{"compound": "SnZn2GeO6", "space_group": "#146", "system": "(0001) in-plane biaxial strain of -2%", "method": "rigid-ion Morse (force field)", "strain energy [meV per atom]": 11.24, "average in-plane stress (tensile positive) [GPa]": -8.842}
{"compound": "ZnCdSSe", "space_group": "#160", "method": "DFT-PBE", "V/N [Å³/atom]": 24.8}
{"compound": "ZnPbSSe", "space_group": "#123", "method": "PET-OMat-S (machine-learned potential)", "V/N [Å³/atom]": 23.8}
{"compound": "Ga3InP2Sb2", "space_group": "#160", "method": "DFT-PBE", "formation energy per atom [eV/atom]": -0.19}
{"compound": "Sb2AlGaN4", "space_group": "#6", "method": "SevenNet-l3i5 (machine-learned potential)", "lowest zone-center optical phonon frequency (negative if imaginary) [cm^-1]": 36.43}
{"compound": "Ti-Ru-Rh-Al compound Ti2Ru3RhAl2", "space_group": "#123", "system": "(001) in-plane biaxial strain of -2%", "method": "DFT-PBEsol", "density of states within about 0.2 eV of the Fermi energy [states/eV per atom]": 0.331, "average in-plane stress (tensile positive) [GPa]": -9.136}
{"compound": "GaAl2In3P3As3", "space_group": "#8", "system": "-2% strain applied along the [001] axis", "method": "HSE06@PBE", "calculated energy gap [eV]": 1.78}
{"compound": "zinc-blende AlP", "system": "(111) in-plane biaxial strain of +2%", "method": "DFT-PBEsol", "strain energy [meV per atom]": 9.132, "average in-plane stress (tensile positive) [GPa]": 3.537}
{"compound": "tungsten molybdenum oxide (W3MoO12)", "space_group": "#75", "method": "PBE0@PBE", "calculated energy gap [eV]": 2.97}
{"compound": "tantalum phosphide (TaP)", "space_group": "#187", "method": "DFT-PBE", "lowest zone-center optical phonon frequency (negative if imaginary) [cm^-1]": 330.3}
{"compound": "iron nickel boride (FeNi2B3)", "space_group": "#12", "system": "sheared by +2.25% between the [100] and [010] axes", "method": "MACE-MPA-0 (machine-learned potential)", "strain energy [meV per atom]": 1.685, "tangential stress [GPa]": 3.038}
{"compound": "AlB2P3", "space_group": "#156", "system": "+0.5% strain applied along the [0001] axis", "method": "HSE06@PBE", "calculated minimum direct band gap [eV]": 2.275}
{"compound": "zinc-blende TaC", "method": "DFT-PBEsol", "crystal density [g cm⁻³]": 11.62, "mean nearest-neighbour distance [Å]": 2.076, "a [Å]": 4.795, "average distance from the Ta site to its 4 nearest neighbors [Å]": 2.076, "observed": "TaC (NaCl type, Fm-3m): density = 14.5 g/cm³ (X-ray density)"}
{"compound": "HfNiSi", "space_group": "F-43m", "method": "hybrid DFT (HSE06)", "calculated minimum direct band gap [eV]": 1.593}
{"compound": "B2 PtAl", "space_group": "Pm-3m", "method": "DFT-PBEsol", "V/N [Å³/atom]": 14.4}
{"compound": "lonsdaleite Si", "system": "-1.2% strain applied along the [1-100] axis", "method": "DFT-PBEsol", "a [Å]": 3.795, "unit cell dimension c [Å]": 6.336, "crystal density [g cm⁻³]": 2.343, "mean nearest-neighbour distance [Å]": 2.336, "shortest Si–neighbor distance in the first coordination shell [Å]": 2.336, "largest Si–ligand distance in the first coordination shell [Å]": 2.364, "observed": "unstrained Si (phase not stated): density = 2.33 g/cm³ (p+ diffused layer); unstrained Si (δ, hP4, P63/mmc): a = 3.8, c = 6.28 Å (metastable, decompressed from β-Si)"}